DFT results

rev-vdW-DF2 predicts that triclinic C28H18N6 (space group P-1) (under 1.5 GPa) has a theoretical band gap of 0.15 eV.